According to RPBE//rev-vdW-DF2, CHCHCHCHCC on tetragonal WSi₂(112) with Si termination (remark: the same calculation in rev-vdW-DF2 missed its lab check; the surface itself rearranges) has a ΔE_f [CH₄(g)/H₂(g) reference] of 8.74 eV.
According to HSE06 on r2SCAN+rVV10 geometries, wurtzite GaN doped with 33.3% Sc on the cation sites ((0001) film at 0% biaxial strain, one quasi-random Ga32Sc16N48 cell, uniform polarization reversal through the layered hexagonal structure) has a calculated band gap (at the transition state) of 3.25 eV.
According to rev-vdW-DF2, TiN(100), N/Ti-terminated: cyclo[CH₂CH₂CH₂CH₂CH]* → cyclo[CH₂CH₂CH₂CHCH]* + H* (remark: not checked against measurements) has a reaction energy E_rxn, non-interacting separate adsorbates of 0.62 eV.
At the ωB97M-V//ωB97X-D3(BJ) level, the gas-phase dissociation SiMeI2⁻ → SiI2 + CH3⁻ (remark: not checked against measurements) shows an energy change on dissociation at 0 K of 4.70 eV.
At the rev-vdW-DF2 level, Ta((CH3)3CNH)(NH2) adsorbed on N-terminated ε-TaN(10-11) (remark: this method missed its lab check) shows a formation energy (reference phases: Ta(s), CH₄(g), NH₃(g), H₂(g)) of -0.09 eV.
At the PBE0-D3(BJ)//ωB97X-D3(BJ) level, the CCl₂Br + Cl⁻ channel of DEA to gaseous CCl₃Br (remark: not checked against measurements) shows a 0 K thermochemical limit for the reaction of -0.74 eV.
According to r2SCAN+rVV10, a surface O atom (bonded to H and Zr, and to Hf of the adsorbate; 0.8 Å above the adsorbate-free surface's top heavy atom) beside reacted Hf(NEtMe)4 (turned into C12H33HfN4 (with H from the slab, on O and Zr)) on hydroxylated monoclinic ZrO2(-111), with 4.5 bridging OH per nm² (coverage 0.75 per nm²) (remark: other products may be lower) has a bond length d(O-H) of 0.96 Å, a bond length d(O-Zr) of 2.16 Å and a length of the O-Hf bond to the adsorbed species of 2.10 Å.
According to PBEsol on r2SCAN+rVV10 geometries, anatase TiO2 with 1 Ga for Ti and 1 Cl for O in 8 formula units (lowest arrangement found, stress-free, space group P1, the ideal anatase cell's axes a ≤ b) (remark: not checked against measurements) has a mean Born effective charge Z*_aa of Ga of 3.87 e, an average Born effective charge of Ga along the b axis of 3.01 e, an average Born effective charge of Ga along the c axis of 3.82 e, a mean Born effective charge Z*_aa of Ti of 6.04 e, an average Born effective charge of Ti along the b axis of 5.01 e and an average Born effective charge of Ti along the c axis of 5.31 e.
According to scalar-relativistic LDA, a single gas-phase pair of neutral P and Mo atoms (lowest electronic state found, relative to the separate atoms) (remark: not checked against measurements) has an interatomic potential energy U(r) at r = 0.2 Å of 11373.5 eV, an interatomic potential energy U(r) at r = 0.25 Å of 6959.1 eV, an interatomic potential energy U(r) at r = 0.3 Å of 4552.6 eV, an interatomic potential energy U(r) at r = 0.35 Å of 3157.5 eV, an interatomic potential energy U(r) at r = 0.4 Å of 2266.8 eV and an interatomic potential energy U(r) at r = 0.45 Å of 1622.9 eV.
According to r2SCAN meta-GGA, the point defect Mn_Ga in monoclinic InGaZnO₄ (space group P2/m) (with its cations ordered, in its lowest form at each charge) (remark: not checked against measurements) has a relaxation volume at charge +1, Fermi level at the top of the valence band of 0.9 Å3 and a relaxation volume ΔV_rel of the +1 charge state, Fermi energy at the conduction band edge of 4.0 Å3.
According to r2SCAN meta-GGA, a Zn atom (bonded to 3 O; 3.40 Å from the defect) at an O vacancy holding one H (charge -1; as H on metal; the missing O was bonded to 3 In and 1 Zn; nearest metals Zn at 1.9 Å, In at 2.2 Å, In at 2.2 Å, In at 2.8 Å and Zn at 3.5 Å) in amorphous mixed oxide of indium, gallium and zinc in the atomic proportions 2:1:1 (remark: such values missed their lab check; a learned potential made the glass; it may ionize in a larger cell; metals trap two of the electrons, and in HSE06 such forms are almost never as stable as charge +1) has a ⁶⁷Zn quadrupole coupling C_Q (eQV_zz/h) of 56.9 MHz and a η_Q of 0.51.
At the PBE0-D3(BJ)//ωB97X-D3(BJ) level, homolytic cleavage of the Cu–I bond in gaseous CuI (remark: not checked against measurements; includes a large, rough spin-orbit shift) shows a bond strength (BDE, 0 K) of 2.75 eV.